Compound  Symmetry  Case  Functional  Remark  Result
4H-SiC  -  nearest-neighbor Cl_C–N_C pair, 4H polytype, charge +1, spin 1/2, on the hexagonal site of C and the hexagonal site of C, about C1 symmetry, nucleus: C with 4 Si at 1.87 to 1.90 Å, 4.41 Å from the atom with the most spin  r²SCAN on HSE06 geometries  in a test radical the isotropic part was over 25% off the all-electron value  isotropic ¹³C hyperfine coupling constant 23.6 MHz; anisotropic ¹³C HFC A_aniso (A∥ = A_iso + 2A_aniso) 1.41 MHz
C  Fd-3m, no. 227  Cr_C, charge -1, spin 1/2, about D2d symmetry, nucleus: C with 4 C at 1.54 to 1.56 Å, 2.95 Å from the atom with the most spin, mean of 8 alike  DD-PBE0 on HSE06 geometries  -  isotropic ¹³C hyperfine coupling constant -1.44 MHz; anisotropic ¹³C HFC A_aniso (A∥ = A_iso + 2A_aniso) 0.77 MHz; Voronoi spin population of the atom -0.001 electrons